With DFT-LDA, we obtain for a neutral Se vacancy in Sn4SeTe3 (Cmmm) (32-atom cell, from the pure elements) a formation enthalpy of 2.3 eV.
With N12, we obtain for neutral V(Al) (14-fold site) in trigonal Al3CuPd2 (P-3m1) (36-atom supercell, elemental reference states) (remark: doubtful: it includes the strain energy of another functional's geometry) a formation enthalpy of 1.6 eV.
With GGA-PBEsol, we obtain for neutral V(Ta) in tetragonal GaCuTa4 (I422) (24-atom supercell, elemental reference states) a formation enthalpy of 3.6 eV.
With SCAN+rVV10, we obtain for neutral V(Ag) in tetragonal AlAg2Pd2 (I4/mmm) (25-atom supercell, elemental reference states) (remark: doubtful: it includes the strain energy of another functional's geometry) a formation enthalpy of 1.2 eV.
Calculations on neutral H(i) in rhombohedral Al6GaP4As3 (R3m) (42-atom supercell, elemental reference states) with r2SCAN meta-GGA yield a formation enthalpy of 1.9 eV.
Calculations on a neutral Zr vacancy (site 2 of 2) in HfZr2TaN4 (P3m1) (32-atom cell, from the pure elements) with mBEEF (remark: doubtful: it includes the strain energy of another functional's geometry) yield a formation enthalpy of 3.3 eV.
With HSE06 hybrid DFT, we obtain for neutral Ga(As) (site 1 of 4) in monoclinic AlGa6As4Sb3 (Cm) (42-atom supercell, elemental reference states) (remark: doubtful: it includes the strain energy of another functional's geometry) a formation enthalpy of 2.3 eV.
Calculations on neutral Cs(Ag) in orthorhombic AgCs2As (Cmcm) (32-atom supercell, elemental reference states) with r²SCAN+D4 yield a formation enthalpy of 1.4 eV.
Calculations on neutral V(Ac) in trigonal AuAcAsH (P3m1) (32-atom supercell, elemental reference states) with SevenNet-0 (machine-learned potential) yield a formation enthalpy of 3.8 eV.
With vdW-DF-cx, we obtain for neutral V(Ge) (site 2 of 2) in rhombohedral ordered TiPtGe0.5Si0.5 (R3m) (48-atom supercell, elemental reference states) (remark: doubtful: it includes the strain energy of another functional's geometry) a formation enthalpy of 4.2 eV.
Calculations on neutral Ga(Al) (site 5 of 5) in orthorhombic ordered Ga0.125Al0.875N (Amm2) (64-atom supercell, elemental reference states) with GGA-PBEsol (remark: doubtful: the cell isn't fully relaxed) yield a formation enthalpy of 2.3 eV.
With optB86b-vdW, we obtain for neutral N(i) in hexagonal SnGaMg14 (P-6m2) (32-atom supercell, elemental reference states) (remark: doubtful: it includes the strain energy of another functional's geometry) a formation enthalpy of -1.8 eV.
Calculations on a neutral Sc-on-Ir antisite in Sc3IrO7 (C2221) (44-atom cell, from the pure elements) with r2SCAN meta-GGA (remark: not the ground state) yield a formation enthalpy of -5.9 eV.
With r²SCAN+D3(BJ), we obtain for a neutral Pd vacancy (4-fold site) in Pd3ZnO6 (Cmmm) (40-atom cell, from the pure elements) a formation enthalpy of 4.0 eV.
Calculations on a neutral Te vacancy (4-fold site) in Sc3Te4 (Cmmm) (28-atom cell, Sc-rich) with mBEEF (remark: doubtful: it includes the strain energy of another functional's geometry) yield a formation enthalpy of 1.2 eV.
Calculations on neutral V(Te) (site 3 of 7) in trigonal Bi2Sb4S2Te7 (P3m1) (45-atom supercell, elemental reference states) with r²SCAN+D4 (remark: doubtful: it includes the strain energy of another functional's geometry) yield a formation enthalpy of 1.4 eV.
With GAM, we obtain for a neutral Tl vacancy in TlIO4 (I41/a) (24-atom cell, from the pure elements) a formation enthalpy of 3.9 eV.
Calculations on neutral Cu(Pt) (site 1 of 4) in monoclinic Cu3Pt2 (Pm) (30-atom cell, Cu-rich growth conditions) with SG4 (remark: doubtful: it includes the strain energy of another functional's geometry) yield a formation enthalpy of -0.1 eV.
With HSE06 hybrid DFT, we obtain for neutral V(Sc) in tetragonal Pt9Sc2Y (P4/mmm) (24-atom supercell, elemental reference states) (remark: doubtful: it includes the strain energy of another functional's geometry) a formation enthalpy of 6.1 eV.
Calculations on neutral Si(Pt) in orthorhombic PtTiSi (Pnma) (24-atom supercell, elemental reference states) with rMS-RPBEl (remark: doubtful: it includes the strain energy of another functional's geometry) yield a formation enthalpy of 2.5 eV.
Calculations on a neutral Se interstitial in SnSSe (P63mc) (24-atom cell, from the pure elements) with HSE06+D3(BJ) (remark: doubtful: it includes the strain energy of another functional's geometry) yield a formation enthalpy of 2.1 eV.
Calculations on neutral V(Sr) (6-fold site) in rhombohedral HfSr4O6 (R-3c) (44-atom supercell, elemental reference states) with r2SCAN meta-GGA yield a formation enthalpy of 7.1 eV.
With PET-OMAD-S (machine-learned potential), we obtain for a neutral As-on-P antisite (site 2 of 2) in Ga4NP2As (Pm) (32-atom cell, from the pure elements) a formation enthalpy of 0.3 eV.
Calculations on neutral V(Cu) (4-fold site) in tetragonal Cu3AgSr2P4 (P-4m2) (30-atom supercell, elemental reference states) with r²SCAN+SOC (remark: doubtful: it includes the strain energy of another functional's geometry) yield a formation enthalpy of 0.6 eV.